Computed values

Crystal; Symmetry; Method; Real relative permittivity (n² − k²) at 633 nm; ε″(633 nm)
BaCaGa3; Cmcm; r²SCAN; -0.84; 15
LaNi4Cu; Cmmm; r²SCAN; -5.2; 25
ZrAgSn2; P4/nmm; r²SCAN; -0.15; 27
Ta4Fe3; P6/mmm; r²SCAN; 1.7; 29